[HSE06+D3] monoclinic AlCuTe2 in Pm, at 1.5 GPa (remark: doubtful): V/N = 24.8 Å³ per atom
[DFT-PBEsol] tetragonal YLaO2Te in I4mm: Debye temperature Θ_D from the average sound velocity = 290.1 K
[DFT-PBEsol] tetragonal ZnNiSr2N in P4/mmm: lattice constant a = 5.359 Å, unit-cell edge length c = 3.556 Å, crystallographic density D_x = 5.094 g/cm^3, average nearest-neighbor distance = 2.426 Å
[DFT-r2SCAN] cubic Ba2Sb in Fm-3m: heat of formation = -1.07 eV per atom
[MACE-MPA-0 (machine-learned potential)] orthorhombic Cd7S3Te4 in Imm2: heat of formation = -0.52 eV per atom
[DFT-r2SCAN] BaAu2SnSe4 in I222: crystallographic density D_x = 6.727 g/cm^3, average nearest-neighbor distance = 2.584 Å, lattice constant a = 6.850 Å, length of lattice vector b = 8.213 Å, unit-cell edge length c = 8.476 Å, average Se-site bond length (2 nearest neighbors) = 2.506 Å
[MACE-MPA-0 (machine-learned potential)] tetragonal ZnPd6Mo in P4/mmm: shear modulus (VRH average) = 77.09 GPa, E_VRH = 201.8 GPa, C11 = 252.1 GPa, C12 = 144.6 GPa, C13 = 139.1 GPa, C33 = 234.7 GPa
[PET-OMat-S (machine-learned potential)] rhombohedral InAu3Sc4 in R-3m (remark: without LO-TO splitting): top zone-centre optical mode = 208 cm^-1